{"compound": "KHgCrF₆", "space_group": "P-31c, no. 163", "method": "r2SCAN+U", "Curie–Weiss temperature [K]": -7.9}
{"compound": "HgF", "space_group": "I4/mmm", "method": "r2SCAN+rVV10", "incompressibility [GPa]": 56}
{"compound": "Mg₂Pd₃Ag₂", "space_group": "R-3m, no. 166", "method": "DFT-r2SCAN", "volume per atom [Å³ per atom]": 17.0}
{"compound": "SrPb₂US₆", "space_group": "R3, no. 146", "method": "r2SCAN+rVV10", "electron occupation of the 6s subshell per lead atom": 1.9, "barycentre of the filled part of the Pb 6s band referenced to the valence band edge Ev [eV]": -6.38, "electron occupation of the 6p subshell per lead atom": 1.5, "electron occupation of the 6d subshell per uranium atom": 2.8, "electron occupation of the 5f subshell per uranium atom": 2.8, "barycentre of the filled part of the U 5f band referenced to the valence band edge Ev [eV]": -1.15}